Calculations on antisite Cd on the Te sublattice (Cd_Te) in CdTe (charge 0, atom: Te with 4 Cd at 2.81 to 3.56 Å, 2.4 Å from the defect) with HSE06 ΔSCF on r2SCAN geometries (remark: such values missed their lab check, which had only other elements) yield a core-level Te 3d binding-energy shift (relative to the perfect crystal) of -0.21 eV.